{"compound": "Sr2CaAg2Al7", "space_group": "R-3m", "method": "r²SCAN", "spectral reflectance R(λ) at 450 nm [%]": 58, "spectral reflectance R(λ) at 550 nm [%]": 58, "spectral reflectance R(λ) at 633 nm [%]": 62, "spectral reflectance R(λ) at 650 nm [%]": 63}
{"compound": "Sn2Rh4LaCa", "space_group": "P-6m2, hexagonal", "method": "r²SCAN", "imaginary part of the dielectric constant due to interband transitions at 3 eV": 11, "imaginary part of the dielectric constant due to interband transitions at 5 eV": 6.6}
{"compound": "Ba14Sn3As12", "space_group": "R3", "method": "r2SCAN+rVV10 shifted to the HSE06 gap", "long-wavelength index of refraction": 3.12, "clamped-ion dielectric permittivity ε(∞)": 9.77, "RI at 589 nm": 3.99, "Δn(λ → ∞)": 0.123, "birefringence at a wavelength of 589 nm": 0.674, "threshold energy for direct absorption of 1 per micrometer [eV]": 1.56}
{"compound": "PdGaAl4", "space_group": "I41/amd", "method": "r²SCAN", "plasma frequency ωp [eV]": 5.57, "root-mean-square Fermi velocity [×10⁵ m/s]": 10.0, "ρ0λ product [×10⁻¹⁶ Ω m²]": 17.1, "lowest Drude plasma frequency [eV]": 5.34, "largest principal plasma frequency [eV]": 6.01, "ρλ along the most favorable axis [×10⁻¹⁶ Ω m²]": 15.4}
{"compound": "Ni15MgGe4", "space_group": "P4/mmm, tetragonal", "method": "r²SCAN", "plasma frequency ωp [eV]": 2.13, "root-mean-square Fermi velocity [×10⁵ m/s]": 1.88, "ρ0λ product [×10⁻¹⁶ Ω m²]": 24.8, "lowest Drude plasma frequency [eV]": 1.58, "largest principal plasma frequency [eV]": 2.36, "ρλ along the most favorable axis [×10⁻¹⁶ Ω m²]": 20.1}
{"compound": "AlGaCa", "space_group": "P-6m2, hexagonal", "method": "r²SCAN", "imaginary part of the dielectric constant due to interband transitions at 0.5 eV": 8.7, "imaginary part of the dielectric constant due to interband transitions at 0.75 eV": 7.2, "imaginary part of the dielectric constant due to interband transitions at 1 eV": 2.7, "imaginary part of the dielectric constant due to interband transitions at 1.25 eV": 1.4, "imaginary part of the dielectric constant due to interband transitions at 1.5 eV": 8.6, "imaginary part of the dielectric constant due to interband transitions at 2 eV": 29}
{"compound": "Co2Hf2Y", "space_group": "I4/mmm, tetragonal", "method": "r²SCAN", "spectral reflectance R(λ) at 450 nm [%]": 51, "spectral reflectance R(λ) at 550 nm [%]": 56, "spectral reflectance R(λ) at 633 nm [%]": 49, "spectral reflectance R(λ) at 650 nm [%]": 49}
{"compound": "PbYH", "space_group": "P-6m2, hexagonal", "method": "r²SCAN", "imaginary part of the dielectric constant due to interband transitions at 0.5 eV": 0.00, "imaginary part of the dielectric constant due to interband transitions at 0.75 eV": 0.00, "imaginary part of the dielectric constant due to interband transitions at 1 eV": 0.37, "imaginary part of the dielectric constant due to interband transitions at 1.25 eV": 4.2, "imaginary part of the dielectric constant due to interband transitions at 1.5 eV": 13, "imaginary part of the dielectric constant due to interband transitions at 2 eV": 16}
{"compound": "SnGaIrCa", "space_group": "Cmc21, orthorhombic", "method": "r²SCAN", "electronic density of states N(EF) with SO coupling [per eV per atom]": 0.41}
{"compound": "PdCuF4", "space_group": "Pnc2, orthorhombic", "method": "r2SCAN+U", "E_above_hull [meV atom⁻¹]": 45, "volumetric mass density [g/cm3]": 5.45}
{"compound": "C12H12F3NO3S", "space_group": "P1", "method": "r2SCAN+rVV10", "elastic constant C44 [GPa]": 5.4, "elastic constant C55 [GPa]": 7.4, "elastic constant C66 [GPa]": 4.9, "elastic constant C14 [GPa]": -0.7, "elastic constant C15 [GPa]": 0.4, "elastic constant C16 [GPa]": 0.8}
{"compound": "Pt4PdLa2As3", "space_group": "P-4m2, tetragonal", "method": "r²SCAN", "spectral reflectance R(λ) at 450 nm [%]": 43, "spectral reflectance R(λ) at 550 nm [%]": 47, "spectral reflectance R(λ) at 633 nm [%]": 47, "spectral reflectance R(λ) at 650 nm [%]": 48}
{"compound": "Sc2Rh3In2", "space_group": "R-3m", "method": "r²SCAN", "occupation n_3d per Sc atom": 1.7, "Sc 3d-band center vs. EF (occupied states) [eV]": -2.36, "occupation n_4d per Rh atom": 8.5, "Rh 4d-band center vs. EF (occupied states) [eV]": -2.40, "occupation n_5s per In atom": 1.1, "In 5s-band center vs. EF (occupied states) [eV]": -6.04}
{"compound": "Cr3Cl5F", "space_group": "Cmmm, orthorhombic", "method": "r2SCAN+U+rVV10", "mh* along b [m_e]": 5.5, "hole effective mass along the a axis [m_e]": 25, "m*h,∥c [m_e]": 37}
{"compound": "In12PtLa4", "space_group": "Im-3m, cubic", "method": "r²SCAN", "electronic density of states N(EF) with SO coupling [per eV per atom]": 0.23}
{"compound": "Zn2Ag4La3", "space_group": "C2/m, monoclinic", "method": "r²SCAN", "⟨V_Bader⟩(La) [Å³]": 23.6, "⟨V_Bader⟩(Ag) [Å³]": 25.8, "⟨V_Bader⟩(Zn) [Å³]": 20.9}
{"compound": "Ir2W", "space_group": "Cmcm, orthorhombic", "method": "r²SCAN", "imaginary part of the dielectric constant due to interband transitions at 0.5 eV": 44, "imaginary part of the dielectric constant due to interband transitions at 0.75 eV": 27, "imaginary part of the dielectric constant due to interband transitions at 1 eV": 24, "imaginary part of the dielectric constant due to interband transitions at 1.25 eV": 26, "imaginary part of the dielectric constant due to interband transitions at 1.5 eV": 30, "imaginary part of the dielectric constant due to interband transitions at 2 eV": 31}
{"compound": "Au3Lu", "space_group": "Pmmn, orthorhombic", "method": "r²SCAN", "⟨V_Bader⟩(Lu) [Å³]": 13.2, "⟨V_Bader⟩(Au) [Å³]": 21.0}
{"compound": "TiNb2C2", "space_group": "C2/c", "method": "r²SCAN", "spectral reflectance R(λ) at 450 nm [%]": 42, "spectral reflectance R(λ) at 550 nm [%]": 52, "spectral reflectance R(λ) at 633 nm [%]": 54, "spectral reflectance R(λ) at 650 nm [%]": 54}
{"compound": "Mn2P4O13", "space_group": "P21/c, monoclinic", "method": "r2SCAN+U", "total magnetic moment per atom [Bohr magnetons per atom]": 0.00}
{"compound": "C5H5O3N", "space_group": "P-1, triclinic", "method": "r2SCAN+rVV10", "E_above_hull [meV atom⁻¹]": 316, "E_coh [eV/atom]": 4.91, "volumetric mass density [g/cm3]": 1.67}
{"compound": "Sn2PdBaSi", "space_group": "I4mm, tetragonal", "method": "r²SCAN", "magnitude of the Pd quadrupole coupling constant [MHz]": 57.8, "highest NQR transition frequency for Pd [MHz]": 17.3, "principal EFG component Vzz at the Sn site [×10²¹ V/m²]": 15.7, "EFG asymmetry parameter η at the Sn site": 0.64, "principal EFG component Vzz at the Si site [×10²¹ V/m²]": -2.81, "EFG asymmetry parameter η at the Si site": 0.00}
{"compound": "Au5Sn2Ge2", "space_group": "C2/m", "method": "r²SCAN", "occupation n_5d per Au atom": 9.6, "Au 5d-band center vs. EF (occupied states) [eV]": -4.97, "occupation n_5s per Sn atom": 1.7, "Sn 5s-band center vs. EF (occupied states) [eV]": -6.97, "occupation n_5p per Sn atom": 2.5, "Sn 5p-band center vs. EF (occupied states) [eV]": -3.69}
{"compound": "Sn2PSe", "space_group": "R-3m, rhombohedral", "method": "r²SCAN", "shortest Sn–P distance [Å]": 2.80, "shortest Sn–Se distance [Å]": 2.97}